Calculated properties

Crystal & Space group & Method & Remark & E$_f$ [eV/atom] & measured \\
\hline
RhCu$_2$Al$_3$ & #164 & LAK & - & -0.53 & - \\
Sn3PbSe2Te2 & Fmm2 & PET-OMat-S (machine-learned potential) & - & -0.37 & - \\
vanadium(III) chloride & #12 & rVV10 & - & -1.46 & VCl3 (R-3): formation enthalpy -134 kcal/mol (298 K) \\
MgCu$_2$O$_3$ & #65 & HSE06 hybrid DFT & doubtful: it includes the strain energy of another functional's geometry & -0.98 & - \\
Zr2Si & P-62m & DFT-LDA & doubtful: it includes the strain energy of another functional's geometry & -0.76 & Zr2Si (I4/mcm): formation enthalpy -210 kJ/mol (298 K) \\
Ge$_3$SbO$_4$F$_3$ & #146 & rev-vdW-DF2 & - & -1.62 & - \\
Ir$_7$Ga$_3$ & #12 & GAM & doubtful: it includes the strain energy of another functional's geometry & -0.19 & - \\
PbTiH$_4$ & #166 & HSE06 hybrid DFT & - & 0.09 & - \\
Ba2Ag2HfS5 & C2/m & r2SCAN+rVV10 & - & -1.65 & - \\
SrBi$_4$O$_6$Br$_2$ & #139 & SevenNet-0 (machine-learned potential) & doubtful: it includes the strain energy of another functional's geometry & -1.46 & - \\
Sr$_{12}$Ag$_2$MgIn & #65 & mBEEF & doubtful: it includes the strain energy of another functional's geometry & -0.13 & - \\
FeNiCl6 & P-31m & vdW-DF-cx & - & -0.93 & - \\